Computed values

compound	symmetry	method	rms displacement along one axis at 0 K (Hf) [Å]	rms displacement along one axis at 0 K (Ti) [Å]	rms displacement along one axis at 0 K (S) [Å]
HfTiS4	P2/m	r2SCAN+rVV10	0.035	0.053	0.049